Calculated properties

InGa4AlAs3N3 (P1)
functional: DFT-PBEsol
volume: 16.7 Å³ per atom

Sc5Sb4S (I4/mmm), (001) facet, 14.2 Å slab
functional: v2-sregTM
density of states within about 0.2 eV of the Fermi level: 0.269 states/eV per atom

MnFe8Pt2Pd (Pm), neutral Mn-on-Fe antisite (site 2 of 5), 24-atom cell, from the pure elements
functional: DFT-r2SCAN
remark: not the ground state; doubtful: it includes the strain energy of another functional's geometry
defect formation energy: -0.18 eV

Al4CO4 (Cmc2_1)
functional: r²SCANh
theoretical widest gap near the Fermi level: 5.059 eV
theoretical gap between filled and empty levels: 5.059 eV

LaAuS2 (Pc), selenium substitutional on sulfur (next to 2 Au), 1 in every 16 substituted
functional: PET-OMat-S (machine-learned potential)
substitution energy: 0.30 eV

TaNb2W3Al2 (C2)
functional: PET-OMAD-S (machine-learned potential)
volume: 16.1 Å³ per atom

Y2Sc5GaN8 (C222), neutral interstitial nitrogen, 32-atom host supercell
functional: HISS
remark: doubtful
theoretical widest gap near the Fermi level: 1.632 eV

Cs2AgPbCl6 (I4/m), neutral Pb vacancy, 40-atom cell, from the pure elements
functional: optB88-vdW
remark: doubtful: it includes the strain energy of another functional's geometry
defect formation energy: 3.97 eV

FeCo4Ni7 (P-1), (001) facet, 12.0 Å slab
functional: r²SCAN+rVV10
density of states within about 0.2 eV of the Fermi level: 0.843 states/eV per atom
spin polarisation near the Fermi level: -66.60 %
largest spin moment on one atom: 3.098 μB

SrAl2As2 (P6_3/mmc), neutral arsenic vacancy defect, 40-atom host supercell
functional: DFT-HSE06
remark: doubtful
net spin moment of the cell: 0.499 μB
largest spin moment on one atom: 0.022 μB

ordered BaSe0.5Te0.5 (Pmmn)
functional: DFT-r2SCAN
shear modulus (Hill average): 20.18 GPa
Young's modulus (Hill average): 50.65 GPa
Poisson's ratio (Hill average): 0.255
longitudinal speed of sound in a polycrystal: 3.518 km/s
transverse speed of sound in a polycrystal: 2.018 km/s
elastic Debye temperature: 194.6 K

Ni3PdAu2Zn2 (Fmmm)
functional: DFT-r2SCAN
energy of formation: -0.13 eV per atom

Cd4Zn2S5Se (P3m1)
functional: DFT (LDA)
theoretical widest gap near the Fermi level: 0.430 eV
theoretical gap between filled and empty levels: 0.430 eV

CuAgSnS2Se (P2_1)
functional: PBE0
theoretical band gap: 1.38 eV

Nb3Ir4Zn (P4/mmm)
functional: HSE12
theoretical band gap: 0.00 eV

KIBr2 (R-3m), selenium substitutional on bromine, 1 in every 14 substituted
functional: DFT-HSE06
substitution energy: 1.68 eV

TiSe2 (R-3m), 2D form, 1L
functional: DFT-r2SCAN
density of states within about 0.2 eV of the Fermi level: 0.267 states/eV per atom

PbMn2Cl6 (P-31m), (11-20) facet, 6.4 Å slab
functional: DFT-r2SCAN
electron affinity: 3.50 eV

Fr2AsOF5 (I4mm), (100) surface, 12.7 Å film
functional: DFT-PBEsol
remark: doubtful: the cell isn't fully relaxed
electron affinity: 2.75 eV

2H-TaS2, rhodium substitutional on tantalum, 1 in every 8 substituted
functional: optB86b-vdW
remark: doubtful: the cells may differ in a second way, such as a distortion that only some of them made, so their differences needn't come from the stated change
density of states within about 0.4 eV of the Fermi level: 0.406 states/eV per atom

Nb2Si25C27 (R3m), far pair
functional: r²SCAN0
remark: doubtful: the moment doesn't fit the electron count, so bands are partly filled on this k-mesh
theoretical widest gap near the Fermi level: 2.632 eV
theoretical gap between filled and empty levels: 0.000 eV
net spin moment of the cell: 1.25 μB
largest spin moment on one atom: 0.475 μB

LaPo (Fm-3m)
functional: LDA+SOC
density of states within about 0.4 eV of the Fermi level: 0.821 states/eV per atom

Zn3CdSn4As6Sb2 (P1)
functional: DFT-r2SCAN
mean distance from Zn to its 4 nearest neighbours: 2.526 Å

LiSr4TaNb2O12 (I4/mmm)
functional: SCAN
remark: doubtful: it includes the strain energy of another functional's geometry
energy of formation: -3.10 eV per atom